First-principles data

Formula; System; Theory; Remark; Substrate workfunction (WF) before SAM deposition [eV]
bare Cu(100); ordered monolayer of the thiol C6H5F9S (R-SH → RS* + ½ H2, R = 1H,1H,2H,2H-perfluorohexyl), 2.63 molecules per nm², 1 per cell; r²SCAN+rVV10 on rev-vdW-DF2 geometries; not checked against measurements; 4.67
bare Ta(110); ordered monolayer of the phosphonic acid C11H25O4P (R-PO(OH)2 → RPO3H* + ½ H2, R = 11-hydroxyundecyl), 5.21 molecules per nm², 2 per cell; optB88-vdW on rev-vdW-DF2 geometries; "not checked against measurements; noisy by about 0.05 eV"; 4.99
bare Ti(0001); ordered monolayer of the amine C6H7N (R-NH2 → RNH2*, R = phenyl), 4.49 molecules per nm², 2 per cell; BEEF-vdW on rev-vdW-DF2 geometries; "not checked against measurements; r2SCAN+rVV10's magnetism here may be an artefact"; 4.53
bare Au(111) surface; ordered monolayer of the phosphonic acid C12H24F3O3P (R-PO(OH)2 → RPO3H* + ½ H2, R = 12,12,12-trifluorododecyl), 4.58 molecules per nm², 1 per cell; optB88-vdW on rev-vdW-DF2 geometries; "not checked against measurements; noisy by about 0.05 eV; without the herringbone reconstruction"; 5.46
bare Ni(111) surface; ordered monolayer of the thiol C6H6S (R-SH → RS* + ½ H2, R = phenyl), 3.85 molecules per nm², 2 per cell; BEEF-vdW on rev-vdW-DF2 geometries; not checked against measurements; 5.28
bare Rh(111) surface; ordered monolayer of the thiol C10H5F17S (R-SH → RS* + ½ H2, R = 1H,1H,2H,2H-perfluorodecyl), 3.22 molecules per nm², 2 per cell; optB88-vdW on rev-vdW-DF2 geometries; "not checked against measurements; noisy by about 0.05 eV"; 5.46
pristine (110) face of RuAl; ordered monolayer of the alkyne C12H5F17 (R-C≡CH → RCC* + ½ H2, R = 1H,1H,2H,2H-perfluorodecyl), 2.66 molecules per nm², 1 per cell; optB88-vdW on rev-vdW-DF2 geometries; "not checked against measurements; r2SCAN+rVV10's magnetism here may be an artefact; noisy by about 0.05 eV"; 4.91
bare Al(111); ordered monolayer of the phosphonic acid C6H6F9O3P (R-PO(OH)2 → RPO3H* + ½ H2, R = 1H,1H,2H,2H-perfluorohexyl), 2.42 molecules per nm², 1 per cell; optB88-vdW on rev-vdW-DF2 geometries; "not checked against measurements; noisy by about 0.05 eV"; 4.21
bare W(110) surface; ordered monolayer of the carboxylic acid C13H23F3O2 (R-COOH → RCOO* + ½ H2, R = 12,12,12-trifluorododecyl), 4.72 molecules per nm², 1 per cell; BEEF-vdW on rev-vdW-DF2 geometries; not checked against measurements; 5.07
bare Ir(111) surface; ordered monolayer of the alkyne C8H6 (R-C≡CH → RCC* + ½ H2, R = phenyl), 4.49 molecules per nm², 2 per cell; r²SCAN+rVV10 on rev-vdW-DF2 geometries; not checked against measurements; 5.64
bare Ag(111) surface; ordered monolayer of the phosphonic acid C6H7O3P (R-PO(OH)2 → RPO3* + H2, R = phenyl), 3.47 molecules per nm², 1 per cell; optB88-vdW on rev-vdW-DF2 geometries; "not checked against measurements; noisy by about 0.05 eV"; 4.77
bare CoSi2(111), ending in a Si-Co-Si trilayer; ordered monolayer of the phosphonic acid C8H19O3P (R-PO(OH)2 → RPO3H* + ½ H2, R = octyl), 4.1 molecules per nm², 2 per cell; optB88-vdW on rev-vdW-DF2 geometries; "not checked against measurements; noisy by about 0.05 eV"; 5.32
Ta-terminated (0001) face of θ-TaN; ordered monolayer of the phosphonic acid C18H39O3P (R-PO(OH)2 → RPO3H* + ½ H2, R = octadecyl), 4.48 molecules per nm², 1 per cell; r²SCAN+rVV10 on rev-vdW-DF2 geometries; not checked against measurements; 5.25
pristine (110) face of RuO2; ordered monolayer of the amine C12H27N (R-NH2 → RNH2*, R = dodecyl), 2.55 molecules per nm², 1 per cell; BEEF-vdW on rev-vdW-DF2 geometries; "not checked against measurements; r2SCAN+rVV10's magnetism here may be an artefact"; 5.78
bare WC(0001), ending in W; ordered monolayer of the amine C10H6F17N (R-NH2 → RNH2*, R = 1H,1H,2H,2H-perfluorodecyl), 2.73 molecules per nm², 1 per cell; optB88-vdW on rev-vdW-DF2 geometries; "not checked against measurements; noisy by about 0.05 eV"; 5.08